Simulation summary

When Ba2CoGa (R3m) (+1% uniaxial strain along [11-20]) is calculated with DFT (PBEsol), the N(E) within ~0.2 eV of E_F is 1.165 states/eV per atom, the strain energy is 0.037 meV per atom and the axial stress under uniaxial loading (tensile positive) is 0.059 GPa.

We ran r2SCAN meta-GGA on In2Pt2AgCd (P-4m2, no. 115) and found that its N(E) within ~0.2 eV of E_F is 0.423 states/eV per atom.

We ran WC on V4NbSc (F-43m, no. 216) (remark: doubtful: the average over energy may be far from the value at the Fermi level itself, and can even change the other way) and found that its N(E) within ~0.2 eV of E_F is 2.061 states/eV per atom.

When Ti2YGe2 (I4/mmm, no. 139) is calculated with DFT-LDA, the N(E) within ~0.2 eV of E_F is 1.028 states/eV per atom.

When NiPt2Mg (Cmmm, no. 65) (sheared by +2.25% between the [010] and [100] axes) is calculated with DFT (PBEsol), the N(E) within ~0.2 eV of E_F is 0.992 states/eV per atom, the Fermi-surface average of v_F is 3.568 10⁵ m/s, the highest spin moment of any atom is 0.000 μ_B, the strain energy is 2.434 meV per atom, the tangential stress is 2.502 GPa and the spin polarization near E_F is -10.26 %.

We ran DFT (PBEsol) on AlAgAu2 (C2/m, no. 12) (in the unit cell of Au2AgZn) and found that its N(E) within ~0.2 eV of E_F is 0.248 states/eV per atom, its Fermi-surface average of v_F is 9.700 10⁵ m/s, its direction-averaged Drude plasma frequency is 6.769 eV and its orientationally averaged ρλ figure of merit is 12.11 10⁻¹⁶ Ω m².

We ran DFT-LDA on ordered W0.25Mo0.75C (Pmm2, no. 25) and found that its N(E) within ~0.2 eV of E_F is 0.200 states/eV per atom.

When CuSr2 (I4/mcm, no. 140) is calculated with OFR2, the N(E) within ~0.2 eV of E_F is 0.849 states/eV per atom.

We ran DFT (PBEsol) on RuTa2N (P-6m2, no. 187) and found that its N(E) within ~0.2 eV of E_F is 0.884 states/eV per atom, its Fermi-surface average of v_F is 2.932 10⁵ m/s, its direction-averaged Drude plasma frequency is 4.561 eV, its intraband plasma frequency ω_p (E ∥ ab) is 5.269 eV, its Drude ħω_p (c-axis component) is 2.625 eV and its orientationally averaged ρλ figure of merit is 8.734 10⁻¹⁶ Ω m².

When IrY (P6_3/mmc, no. 194) is calculated with r2SCAN meta-GGA (remark: doubtful), the N(E) within ~0.2 eV of E_F is 0.961 states/eV per atom.

When Sn3Ge2C (I-4m2, no. 119) (uniaxial ε_[001] = +2%, ε_⊥ = 0) is calculated with revTPSS, the N(E) within ~0.2 eV of E_F is 0.168 states/eV per atom.

When SrAuGaN (P4/nmm) is calculated with r2SCAN meta-GGA (remark: doubtful), the N(E) within ~0.2 eV of E_F is 0.258 states/eV per atom.

We ran DFT-LDA on In3CdSr2 (Cm, no. 8) and found that its N(E) within ~0.2 eV of E_F is 0.396 states/eV per atom.

When Al3InN3Sb (Pm, no. 6) is calculated with SCAN, the N(E) within ~0.2 eV of E_F is 0.176 states/eV per atom.

When Ti3Ag2Ga (P4/mmm) is calculated with optB88-vdW, the N(E) within ~0.2 eV of E_F is 1.113 states/eV per atom.

We ran OFR2 on ZrCrN (P4/nmm) and found that its N(E) within ~0.2 eV of E_F is 0.561 states/eV per atom.

When NiMoZrHf (P4mm, no. 99) is calculated with DFT-LDA, the N(E) within ~0.2 eV of E_F is 0.892 states/eV per atom and the Fermi-surface average of v_F is 3.353 10⁵ m/s.

We ran DFT-LDA on CdAu (Pnma, no. 62) and found that its N(E) within ~0.2 eV of E_F is 0.274 states/eV per atom.

We ran optB88-vdW on SrMoF6 (I4/m) and found that its N(E) within ~0.2 eV of E_F is 0.952 states/eV per atom, its spin polarization near E_F is 100 % and its highest spin moment of any atom is 1.712 μ_B.

When ZnPtSr (P6_3/mmc, no. 194) is calculated with HSE06 hybrid DFT (remark: doubtful), the N(E) within ~0.2 eV of E_F is 0.339 states/eV per atom.

We ran optB88-vdW on Nb3W2Mo (P2/m) and found that its N(E) within ~0.2 eV of E_F is 0.610 states/eV per atom.

We ran PBEsol+SOC on MgGa3 (Pm-3m) and found that its N(E) within ~0.2 eV of E_F is 0.352 states/eV per atom.

When Zr3Ti3Sn2Si (P-62m) is calculated with DFT-LDA, the N(E) within ~0.2 eV of E_F is 0.532 states/eV per atom.

When AuPd2V (P4/mmm, no. 123) (+1.5% axial strain in the [100] direction) is calculated with r2SCAN meta-GGA, the N(E) within ~0.2 eV of E_F is 0.837 states/eV per atom, the Fermi-surface average of v_F is 4.232 10⁵ m/s, the strain energy is 2.352 meV per atom and the axial stress under uniaxial loading (tensile positive) is 3.035 GPa.